First-principles data

Within GGA-PBEsol, ZnAuAg3 [Cm] (remark: doubtful: the cell and its end members may not have kept one structure) is found to have a ΔE_mix vs. C2/m Au2Ag3 and C2/m Zn2Ag3 of -19.64 meV/atom.